DFT results

According to DFT (r2SCAN), Zr3Ge2 (P4/mbm, No. 127) has a formation energy of -0.89 eV per atom.